According to PET-OMat-S (machine-learned potential), MoSi2-type AlAu₂ has a K0 of 126 GPa.
At the PET-MAD-S 1.6 (machine-learned potential) level, HgMgCd₄Se₄Te₂ (Pmn2₁, no. 31) (superlattice period 2 + 2) shows a K0 of 43 GPa.
According to PET-OMat-S (machine-learned potential), W₂ZrHfSi₂ (Fmm2, no. 42) has a K0 of 189 GPa.
According to PET-OMAD-S (machine-learned potential), Bi₂SnGaAl (P4/mmm, no. 123) (superlattice period 2 + 2) has a K0 of 52 GPa.
At the SevenNet-0 (machine-learned potential) level, Ga₂Ti₄GeC (P6̄m2, no. 187) (superlattice period 2 + 2) shows a K0 of 128 GPa.
According to GGA-PBEsol, YbPdSb (F-43m) has a K0 of 86 GPa.
At the LDA level, galena (PbS) (Fm3̄m, no. 225) shows a K0 of 65 GPa. Experimentally, it has a bulk modulus of 62 GPa (cubic, polycrystal, 293 K).
According to SevenNet-l3i5 (machine-learned potential), HfCo4Zn (F-43m) has a K0 of 182 GPa.
According to MACE-MPA-0 (machine-learned potential), MnVRh2 (P4/mmm) (1 + 1 superlattice) (remark: not the ground state) has a K0 of 160 GPa.
At the PET-OMAD-S (machine-learned potential) level, Al₂MgSe₂S₂ (P4̄, no. 81) (superlattice period 2 + 2) shows a K0 of 37 GPa.
At the PET-OMat-S (machine-learned potential) level, TaWAs2 (P21/c) (2 + 2 superlattice) shows a K0 of 166 GPa.
At the MACE-MPA-0 (machine-learned potential) level, SiSn (F4̄3m, no. 216) shows a K0 of 70 GPa.
At the PET-OMat-S (machine-learned potential) level, Pd₄La₂Sb₂AsP (P2₁/m, no. 11) (superlattice period 2 + 2) shows a K0 of 100 GPa.
According to PET-OMat-S (machine-learned potential), Ga₄Au₂ReFe (Pmm2, no. 25) (superlattice period 1 + 1) has a K0 of 127 GPa.
At the PET-MAD-S 1.6 (machine-learned potential) level, InAu₆Ag (P6̄m2, no. 187) shows a K0 of 106 GPa.
According to MACE-MPA-0 (machine-learned potential), ZnNi₄Ta (F4̄3m, no. 216) has a K0 of 206 GPa.